DFT results

LAK on r2SCAN geometries run on amorphous In-Ga-Zn oxide (In:Ga:Zn = 4:1:1), O atom (bonded to 2 In, 1 Ga and 1 Zn; 3.45 Å from the defect) at an O vacancy (charge 0; the missing O was bonded to 3 In and 1 Zn; nearest metals In at 1.9 Å, In at 2.0 Å, In at 2.4 Å, Zn at 2.7 Å and Ga at 3.6 Å) (remark: such values missed their lab check; a learned potential made the glass; it may ionize in a larger cell) finished: oxygen-17 quadrupolar coupling C_Q = 1.18 MHz
ωB97M-V//ωB97X-D3(BJ) run on gas-phase dissociative electron attachment e⁻ + AlH(OiPr) → AlH + OiPr⁻ (remark: not checked against measurements) finished: thermodynamic threshold energy at 0 K = 1.59 eV